amorphous Ga-Zn oxide (Ga:Zn = 5:1), O atom (bonded to 2 Ga and 1 Zn at 1.84 to 2.07 Å), defect-free, quenched sample 2 by r2SCAN (remark: such values missed their lab check; a learned potential made the glass) → ¹⁷O C_Q 5.29 MHz, asymmetry η_Q of the quadrupole coupling tensor 0.07
amorphous indium-zinc oxide (1:1 In:Zn), Zn atom (neighbours O at 1.97, 1.99, 2.04 and 2.11 Å; nearest metal In at 3.13 Å; 3.66 Å from the defect) at an O vacancy (charge +2; the missing O was bonded to 3 In; nearest metals In at 1.9 Å, In at 2.1 Å, In at 2.6 Å, Zn at 2.9 Å and Zn at 3.3 Å) by r2SCAN (remark: not checked against measurements; a learned potential made the glass; without the cell's charged background, about 0.2 eV higher per unit of positive charge; with the core hole its sign may differ) → initial-state Zn 1s core-level binding energy shift relative to the Zn average in the defect-free film 0.56 eV, defect-induced initial-state shift in the Zn 1s binding energy of the same atom 0.39 eV
the reaction cyclo[C(C(C)(CH3))CHCC(C)CHCH]* + O* → cyclo[C(C(C)(CH2))CHCC(C)CHCH]* + OH* on Ru(10-11) by r2SCAN+rVV10//rev-vdW-DF2 (remark: not checked against measurements) → energy of reaction with all species adsorbed separately 0.55 eV
gas-phase reaction SiCl(CH3)3 + cyclo[OSiH2OSiH2] → Si(CH3)3(OSiH2OSiH2Cl), second reactant: a molecular model of a siloxane ring of two Si; surface modeled: silica by ωB97M-V//ωB97X-D3(BJ) (remark: not checked against measurements) → ΔH_rxn at 298 K -136.6 kJ mol⁻¹, reaction Gibbs free energy (T = 100 °C, p = 1 bar) -85.3 kJ mol⁻¹, reaction Gibbs free energy (T = 200 °C, p = 1 bar) -69.7 kJ mol⁻¹, reaction Gibbs free energy (T = 300 °C, p = 1 bar) -54.0 kJ mol⁻¹, reaction Gibbs free energy (T = 400 °C, p = 1 bar) -38.2 kJ mol⁻¹
alpha-quartz silica, B interstitial defect, charge +2, spin 1/2, about C1 symmetry, nucleus: Si with 4 O at 1.58 to 1.77 Å, 2.86 Å from the atom with the most spin by PBEsol on HSE06 geometries (remark: this charge is never the stable one) → local spin population from Voronoi analysis 0.017 electrons
In-Ga-Zn oxide (amorphous, 3:2:1 metal atomic ratio), Zn atom (neighbours O at 1.90, 2.05 and 2.07 Å; H at 1.74 Å; nearest metal Zn at 2.83 Å; 1.74 Å from the defect) at an O vacancy holding one H (charge 0; as H on metal; the missing O was bonded to 1 In, 1 Ga and 1 Zn; nearest metals Ga at 1.9 Å, In at 2.0 Å, Zn at 2.3 Å, In at 2.8 Å and Ga at 3.0 Å) by r2SCAN (remark: not checked against measurements; a learned potential made the glass; it may ionize in a larger cell; the isotropic part lacks core polarization; this form is never the stable one in HSE06) → isotropic value of the ⁶⁷Zn hyperfine A tensor 35.1 MHz, principal value of A(⁶⁷Zn) with the smallest magnitude 33.3 MHz, intermediate-magnitude principal value of the ⁶⁷Zn hyperfine tensor 33.8 MHz, principal ⁶⁷Zn hyperfine coupling constant of largest magnitude 38.3 MHz
non-polar Pbcn phase of HfO₂, film constrained in plane to the (011) net of the polar phase, biaxially strained by +3%, in its own energetically favored orientation by HSE06 on r2SCAN+rVV10 geometries (remark: not checked against measurements) → energy relative to the polar orthorhombic Pca2_1 film -12.2 meV per formula unit
orthorhombic La₃Ni₄Si₄ (Immm), r²SCAN geometry, a < b < c setting by r2SCAN + spin-orbit coupling + Boltzmann transport with a constant mean free path (remark: not checked against measurements) → [ρ(B) − ρ(0)]/ρ(0) (orbital, B ⊥ J, mean of three axes, Bλ = 100 T nm) 2.6 %, [ρ(B) − ρ(0)]/ρ(0) (orbital, B ⊥ J, mean of three axes, Bλ = 1000 T nm) 64 %, orbital LMR at B × MFP = 100 T nm (mean of three axes) 0.79 %, orbital LMR at B × MFP = 1000 T nm (mean of three axes) 14 %